r2SCAN predicts that cubic Be4O7Te (F-43m) has an E_hull of 0.0 meV per atom, a cohesive energy Ec of 5.47 eV atom⁻¹, a density of 4.20 g/cm^3 and a spin-orbit-corrected formation energy per atom of -2.352 eV atom⁻¹. In the lab, it shows a density of 4.2 g/cm³ (cubic, powder, measured density).